{"formula": "amorphous SiO2 with 1.4 free OH per nm²", "case": "reaction Si* + 2 Al(C2H5)3(g) → [2 Al in Si's place, with 2 C2H5 adsorbed]* + Si(C2H5)4(g) at a top Si atom (originally bonded to 4 O), 1.45 nm² cell", "xc": "r²SCAN+rVV10", "remark": "not checked against measurements; a state may be metastable; another Si also takes a fifth neighbour, which the equation doesn't show; one patch of a glass that a learned potential made; the site is in a strained three-membered ring; the surface is metastable, as it has a lower form", "reaction energy of the conversion [eV]": -5.49}